Computed values

Formula; Symmetry; Case; Functional; Remark; Result
LiCa2Si3; Pnnm; r2SCAN structure, axes c < a < b; PBEsol + Boltzmann transport with a constant relaxation time; "the same calculation in r2SCAN missed its lab check on Hall coefficients for a constant mean free path; so anisotropic that a polycrystal's value can lie far from the mean; numerically unsure, as it hardly conducts in one direction"; "ordinary low-field Hall coefficient RH for B ∥ a at 295 K (negative for electrons) 6.21 ×10⁻¹⁰ m³/C; ordinary Hall coefficient R0 at 295 K in a weak field parallel to b (negative for electron-like carriers) 12.4 ×10⁻¹⁰ m³/C; RH (ordinary, B → 0, B ∥ c, T = 295 K, negative if electron-like) 11.2 ×10⁻¹⁰ m³/C; directional mean of the ordinary Hall coefficient for ωcτ ≪ 1 at 295 K (RH < 0 for electrons) 9.92 ×10⁻¹⁰ m³/C"
C15 V2Ta; -; r²SCAN geometry; HSE06 + Boltzmann transport with a constant relaxation time; the same calculation in r2SCAN missed its lab check on Hall coefficients for a constant mean free path; ordinary Hall coefficient R0 in the weak-field limit at 295 K (negative for electron-like carriers) 4.17 ×10⁻¹⁰ m³/C
monoclinic Bi2Ni3Se2; #12; crystal structure from r²SCAN, lattice constants ordered c < b < a; LAK + Boltzmann transport with a constant relaxation time; the same calculation in r2SCAN missed its lab check on Hall coefficients for a constant mean free path; directional mean of the ordinary Hall coefficient for ωcτ ≪ 1 at 295 K (RH < 0 for electrons) 3.78 ×10⁻¹⁰ m³/C
trigonal Al2LaGe2; #164; r²SCAN geometry; LAK + Boltzmann transport with a constant mean free path; "the same calculation in r2SCAN missed its lab check; so anisotropic that a polycrystal's value can lie far from the mean"; "ordinary low-field Hall coefficient RH for B ∥ a at 295 K (negative for electrons) -5.36 ×10⁻¹⁰ m³/C; RH (ordinary, B → 0, B ∥ c, T = 295 K, negative if electron-like) -1.97 ×10⁻¹⁰ m³/C; directional mean of the ordinary Hall coefficient for ωcτ ≪ 1 at 295 K (RH < 0 for electrons) -4.23 ×10⁻¹⁰ m³/C"
Zr2Cu; I4/mmm; r2SCAN structure; r²SCAN + Boltzmann transport with a constant mean free path; "this method missed its lab check; the lattice has imaginary phonons at 295 K in one or more functionals; the mean Hall coefficient's sign depends on the scattering that is assumed"; "ordinary low-field Hall coefficient RH for B ∥ a at 295 K (negative for electrons) -3.33 ×10⁻¹⁰ m³/C; RH (ordinary, B → 0, B ∥ c, T = 295 K, negative if electron-like) -2.76 ×10⁻¹⁰ m³/C; directional mean of the ordinary Hall coefficient for ωcτ ≪ 1 at 295 K (RH < 0 for electrons) -3.14 ×10⁻¹⁰ m³/C"
orthorhombic PdBaAs2; #63; geometry optimized at the r²SCAN level, axis convention c < a < b; LAK + Boltzmann transport with a constant mean free path; "the same calculation in r2SCAN missed its lab check; may not be converged; so anisotropic that a polycrystal's value can lie far from the mean"; "ordinary low-field Hall coefficient RH for B ∥ a at 295 K (negative for electrons) -8.47 ×10⁻¹⁰ m³/C; ordinary Hall coefficient R0 at 295 K in a weak field parallel to b (negative for electron-like carriers) 2.62 ×10⁻¹⁰ m³/C; RH (ordinary, B → 0, B ∥ c, T = 295 K, negative if electron-like) 15.1 ×10⁻¹⁰ m³/C; directional mean of the ordinary Hall coefficient for ωcτ ≪ 1 at 295 K (RH < 0 for electrons) 3.09 ×10⁻¹⁰ m³/C"
BaMg2Si2; I4/mmm; r2SCAN structure; r²SCAN + SOC + Boltzmann transport with a constant relaxation time; the same calculation in r2SCAN missed its lab check on Hall coefficients for a constant mean free path; "ordinary low-field Hall coefficient RH for B ∥ a at 295 K (negative for electrons) 29.7 ×10⁻¹⁰ m³/C; RH (ordinary, B → 0, B ∥ c, T = 295 K, negative if electron-like) -6.57 ×10⁻¹⁰ m³/C; directional mean of the ordinary Hall coefficient for ωcτ ≪ 1 at 295 K (RH < 0 for electrons) 17.6 ×10⁻¹⁰ m³/C"
monoclinic Ir2Ca2Si; #15; relaxed using the r2SCAN functional, b the shortest axis and a the longest; LAK + Boltzmann transport with a constant mean free path; "the same calculation in r2SCAN missed its lab check; so anisotropic that a polycrystal's value can lie far from the mean"; directional mean of the ordinary Hall coefficient for ωcτ ≪ 1 at 295 K (RH < 0 for electrons) 0.154 ×10⁻¹⁰ m³/C